Calculated properties

According to DFT-PBEsol, the (010) surface of Sr2ZnWO6 (P21/c) (8.4 Å film) has a surface energy of 1.15 J/m^2.

At the PET-OMat-S (machine-learned potential) level, the (010) surface of Sc4AlInN6 (C2/m) (14.1 Å film) shows a surface energy of 2.43 J/m^2.

At the MACE-MPA-0+D3(BJ) (machine-learned potential) level, a (0001)-oriented surface of ScInO3 (R-3) (14.4 Å thick) shows a surface energy of 1.69 J/m^2.

At the DFT-PBE level, a (11-20)-oriented surface of B2NP (R3m) (5.8 Å thick) shows a surface energy of -0.12 J/m^2.

According to MACE-MPA-0 (machine-learned potential), a (110)-oriented surface of Li2ZnGe (F-43m) (8.6 Å thick) has a surface energy of 0.65 J/m^2.

At the rev-vdW-DF2 level, a (110)-oriented surface of TiSi (Fm-3m) (10.7 Å thick) (remark: doubtful: it includes the strain energy of another functional's geometry) shows a surface energy of 2.21 J/m^2.

In the lab, Ta (Im-3m) shows a mean surface energy of 2.5 J/m² (solid at melting point). At the DFT (LDA) level, a (111)-oriented surface of body-centered cubic Ta (10.4 Å thick) (remark: doubtful: it includes the strain energy of another functional's geometry) shows a surface energy of 3.05 J/m^2.

At the DFT-PBEsol level, a (001)-oriented surface of HfVO4 (P21) (9.9 Å thick) shows a surface energy of 2.45 J/m^2.

Experiment gives SiO2 (amorphous) a mean surface energy of 0.27 J/m² (surface enthalpy). According to DFT-PBEsol, a (010)-oriented surface of SiO2 (Pna21) (10.6 Å thick) has a surface energy of 2.02 J/m^2.

At the revPBE level, a (100)-oriented surface of W2MoSi6 (C2/m) (11.8 Å thick) (remark: doubtful: it includes the strain energy of another functional's geometry) shows a surface energy of 2.27 J/m^2.

According to optB88-vdW, a (100)-oriented surface of Sr2TiSnO6 (P4/mbm) (5.7 Å thick) (remark: doubtful: it includes the strain energy of another functional's geometry) has a surface energy of 1.24 J/m^2.

According to DFT (LDA), a (11-20)-oriented surface of MgZn2S3 (P3m1) (7.7 Å thick) (remark: doubtful: it includes the strain energy of another functional's geometry) has a surface energy of 0.73 J/m^2.

According to DFT-PBE, the (001) surface of FePdSi2 (P21) (14.0 Å film) (remark: doubtful) has a surface energy of 1.55 J/m^2.

According to DFT-PBE, a (10-10)-oriented surface of L11 PtAg (4.9 Å thick) has a surface energy of 1.33 J/m^2.

At the DFT-PBEsol level, a (111)-oriented surface of antifluorite K2S (8.6 Å thick) (remark: doubtful: it includes the strain energy of another functional's geometry) shows a surface energy of 0.20 J/m^2.

According to PET-OMAD-S (machine-learned potential), a (11-20)-oriented surface of In2PSb (R-3m) (6.0 Å thick) has a surface energy of 0.60 J/m^2.

According to MACE-MPA-0 (machine-learned potential), a (001)-oriented surface of ullmannite-type NiSbSe (12.1 Å thick) has a surface energy of 0.50 J/m^2.

According to PBE+rVV10L, a (001)-oriented surface of NaCl-type BaSe (9.9 Å thick) (remark: doubtful: it includes the strain energy of another functional's geometry) has a surface energy of 0.38 J/m^2.

At the DFT-r2SCAN level, a (010)-oriented surface of TiNbB2 (Amm2) (9.8 Å thick) shows a surface energy of 3.69 J/m^2.

According to DFT-PBEsol, the (100) surface of Mn2SiGe (P21) (9.1 Å film) has a surface energy of 1.90 J/m^2.

According to PW91, a (11-20)-oriented surface of ZnSiN2 (R3m) (9.1 Å thick) (remark: doubtful: it includes the strain energy of another functional's geometry) has a surface energy of 0.97 J/m^2.

At the vdW-DF-cx level, a (001)-oriented surface of Fe3Ni2 (Immm) (13.3 Å thick) (remark: doubtful: it includes the strain energy of another functional's geometry) shows a surface energy of 3.08 J/m^2.

According to PET-OMat-S (machine-learned potential), a (100)-oriented surface of Mg4PdZn (C2/m) (20.2 Å thick) has a surface energy of 0.66 J/m^2.

According to PW91, a (010)-oriented surface of Li2AgCl3 (Immm) (10.5 Å thick) (remark: doubtful: it includes the strain energy of another functional's geometry) has a surface energy of 0.08 J/m^2.

According to PW91, a (001)-oriented surface of AlNO4 (P21) (7.9 Å thick) (remark: doubtful: it includes the strain energy of another functional's geometry) has a surface energy of -1.22 J/m^2.

At the SevenNet-0 (machine-learned potential) level, a (100)-oriented surface of Ni3Fe (I4/mmm) (5.3 Å thick) shows a surface energy of 2.05 J/m^2.

At the DFT-r2SCAN level, a (010)-oriented surface of InGaAlAs3 (Imm2) (10.4 Å thick) (remark: doubtful: it includes the strain energy of another functional's geometry) shows a surface energy of 0.70 J/m^2.

According to DFT-PBE, the (110) surface of LiZn (Pm-3m) (12.9 Å film) (remark: doubtful: it includes the strain energy of another functional's geometry) has a surface energy of 0.58 J/m^2.

At the DFT-PBEsol level, a (100)-oriented surface of D022 NbAl3 (7.7 Å thick) shows a surface energy of 2.21 J/m^2.

At the DFT-PBE level, the (100) surface of TiGaSb (Fdd2) (6.6 Å film) (remark: doubtful: it includes the strain energy of another functional's geometry) shows a surface energy of 1.14 J/m^2.

At the PET-OMAD-S (machine-learned potential) level, a (100)-oriented surface of HfTiO4 (I-4m2) (7.8 Å thick) shows a surface energy of 0.79 J/m^2.

At the DFT-r2SCAN level, a (11-20)-oriented surface of Al2PSb (P3m1) (10.2 Å thick) shows a surface energy of 0.56 J/m^2.